Calculated properties

* W self-diffusion along the Σ11 (113)[1-10] symmetric tilt grain boundary in bcc W: PBEsol (remark: the same calculation in r2SCAN missed its lab check) activation energy for W vacancy migration along [1-10] 1.77 eV, activation energy for W vacancy migration along [33-2] 1.77 eV, W self-interstitial migration energy along [1-10] 1.01 eV, W self-interstitial migration energy along [33-2] 1.51 eV